First-principles data

Within rev-vdW-DF2, an antiparallel MgCl2/GaS heterobilayer with AbbA AcB stacking (MgCl2 on top) (stacking order: bottom → top, anions: uppercase, in-plane lattices: strained to match) (remark: not checked against measurements) is found to have a ΔE vs. AbbA BaC stacking of 49.63 meV per unit cell, an interlayer distance between facing atomic planes of 3.678 Å and a change in electrostatic potential from the bottom vacuum to the top vacuum of 47.6 mV.
an antiparallel bilayer of CdI2-type ZnBr2 on GaSe with its upper layer shifted 5/12 of the cell's long diagonal from AbbA AcB stacking (notation read upward, anions as capital letters, coherently strained to a shared lattice, AbbA-BaC at 1/3) was studied in r²SCAN+rVV10 (remark: not checked against measurements), where its ΔE vs. AbbA BaC stacking equals 6.87 meV per unit cell, its interlayer distance between facing atomic planes equals 3.376 Å and its change in electrostatic potential from the bottom vacuum to the top vacuum equals 66.7 mV.
Within r²SCAN+rVV10, an antiparallel bilayer of CdCl2 on GaSe midway between AbbA BaC and AbbA CbA stacking (stacking order: bottom → top, anions: uppercase, in-plane lattices: strained to match) (remark: not checked against measurements) is found to have a ΔE vs. AbbA BaC stacking of 13.90 meV per unit cell, an interlayer distance between facing atomic planes of 3.279 Å and a change in electrostatic potential from the bottom vacuum to the top vacuum of 46.4 mV.
a bilayer of PtSSe (S-Pt-Se from the bottom) on GaS midway between AbbA BaC and AbbA CbA stacking (stacking order: bottom → top, anions: uppercase, in-plane lattices: strained to match) was studied in rev-vdW-DF2 (remark: not checked against measurements; sensitive to the choice of valence shells), where its ΔE vs. AbbA BaC stacking equals 11.70 meV per unit cell and its interlayer distance between facing atomic planes equals 3.092 Å.
an antiparallel bilayer of MgBr2 on GaSe with its upper layer shifted 5/6 of the cell's long diagonal from AbbA AcB stacking (notation read upward, anions as capital letters, coherently strained to a shared lattice, AbbA-BaC at 1/3) was studied in r²SCAN+rVV10 (remark: not checked against measurements), where its ΔE vs. AbbA BaC stacking equals 34.96 meV per unit cell, its interlayer distance between facing atomic planes equals 3.682 Å and its change in electrostatic potential from the bottom vacuum to the top vacuum equals 59.4 mV.
a bilayer of HfSSe (Se-Hf-S from the bottom) on GaSe with its upper layer shifted 5/6 of the cell's long diagonal from AbbA AcB stacking (sites lettered from the bottom, anions in capitals, strained to a common lattice, AbbA BaC is at 1/3) was studied in r²SCAN+rVV10 (remark: not checked against measurements), where its ΔE vs. AbbA BaC stacking equals 35.79 meV per unit cell, its interlayer distance between facing atomic planes equals 3.571 Å and its change in electrostatic potential from the bottom vacuum to the top vacuum equals -12.6 mV.
Within LDA, an antiparallel bilayer of CdI2-type ZnCl2 on GaS midway between AbbA BaC and AbbA CbA stacking (sites lettered from the bottom, anions in capitals, strained to a common lattice) (remark: not checked against measurements) is found to have a ΔE vs. AbbA BaC stacking of 10.82 meV per unit cell, an interlayer distance between facing atomic planes of 3.136 Å and a change in electrostatic potential from the bottom vacuum to the top vacuum of 85.1 mV.